Computed values

Compound & Symmetry & Case & Theory & DOS within ~0.2 eV of E_F [states/eV per atom] & Strain energy E_s [meV per atom] & Mean in-plane stress (negative in compression) [GPa] \\
\hline
TaNb2CN2 & Imm2 & -1% biaxial strain in the (010) plane & DFT-PBE & 0.352 & 4.364 & -6.308 \\
ZrHfCN & Cm & +1% biaxial strain in the (010) plane & DFT (r2SCAN) & 0.231 & 4.167 & 5.526 \\